Simulation summary

Task: estimate the r2SCANh result for CdAl12Sn5O24 (space group P1, No. 1).
Answer: total magnetic moment per atom 0.00 μB per atom

Task: estimate the r2SCAN+rVV10 result for RbScAl4CTeSe5 (space group Cm, No. 8).
Answer: total magnetic moment per atom 0.00 μB per atom

Q: What does DFT (r2SCAN) give for Ti3Hg2B4 (space group P-3m1, No. 164)?
A: The total magnetic moment per atom is 0.00 μB per atom.

Q: What does DFT (r2SCAN) give for Mo3OsPt2 (space group Pmma)?
A: The total magnetic moment per atom is 0.00 μB per atom.